First-principles data

[PBEsol ΔSCF on r2SCAN+rVV10 geometries] hydroxylated monoclinic HfO2(-111), with 2.3 terminal OH, 2.3 bridging OH and 2.3 H2O per nm², surface O atom (bonded to 2 H and Hf; donating an H bond to O; 0.2 Å below the adsorbate-free surface's top heavy atom) beside intact adsorbed RuO4, coverage 0.76 per nm² (remark: its lab check passed, but had no case like this; a bond of the surface opens): core-level O 1s binding energy (from the vacuum level of the adsorbate-free surface, calibrated to one measured line) = 538.23 eV, core-level O 1s binding-energy shift (relative to the substrate's own line) = 3.34 eV
[PBEsol ΔSCF on r2SCAN+rVV10 geometries] α-Al2O3(0001) chlorinated to 5.1 terminal Cl and 5.1 bridging OH per nm², O atom (in C9H21O3Ti; bonded to C and Ti, and to Al of the surface; one of 2 alike) of the adsorbed product of the step O-H* + Ti(OiPr)4 → O-Ti(OiPr)3* + iPrOH, adsorption density 0.73 nm⁻² (remark: its lab check passed, but had no case like this; the product may have lower forms): core-level O 1s binding energy (from the vacuum level of the adsorbate-free surface, calibrated to one measured line) = 538.70 eV, core-level O 1s binding-energy shift (relative to the substrate's own line) = 0.65 eV
[r2SCAN ΔSCF on r2SCAN+rVV10 geometries] (101) surface of α-cristobalite SiO2 with a single-silanol density of 4.9 nm⁻², surface O atom (bonded to H and Si, and to Ga of the adsorbate; donating an H bond to O; 0.3 Å below the adsorbate-free surface's top heavy atom) beside intact adsorbed GaMe2Cl, adsorption density 0.61 nm⁻² (remark: its lab check passed, but had no case like this): core-level O 1s binding energy (from the vacuum level of the adsorbate-free surface, calibrated to one measured line) = 539.13 eV, core-level O 1s binding-energy shift (relative to the substrate's own line) = 1.16 eV, initial-state part of the O 1s shift (relative to the substrate's own line) = 1.11 eV, final-state (screening) part of the O 1s shift (relative to the substrate's own line) = 0.05 eV
[HSE06 ΔSCF on r2SCAN+rVV10 geometries] clean monoclinic ZrO2(-111) slab, surface O atom (bonded to 2 Zr, and to Si of the adsorbate; level with the adsorbate-free surface's top heavy atom) beside intact adsorbed SiH4, adsorption density 0.75 nm⁻² (remark: its lab check passed, but had no case like this; at best metastable, as a reacted form is lower): core-level O 1s binding energy (from the vacuum level of the adsorbate-free surface, calibrated to one measured line) = 535.08 eV, core-level O 1s binding-energy shift (relative to the substrate's own line) = -0.09 eV
[PBEsol ΔSCF on r2SCAN+rVV10 geometries] hydroxylated hexagonal La2O3(0001), with 10.0 OH per nm², surface O atom (bonded to H and 2 La, and to Zr of the adsorbate; level with the adsorbate-free surface's top heavy atom) beside the adsorbed product of the step O-H* + O-Zr(NEtMe)3* → (O)2Zr(NEtMe)2* + HNEtMe (earlier: Zr(NEtMe)4 binds at O-H and loses NEtMe as HNEtMe), coverage 0.83 per nm² (remark: its lab check passed, but had no case like this; one of several forms of this termination; the surface is metastable, as it has a lower form; the product may have lower forms; a little less sure, as it converged slowly): core-level O 1s binding energy (from the vacuum level of the adsorbate-free surface, calibrated to one measured line) = 534.80 eV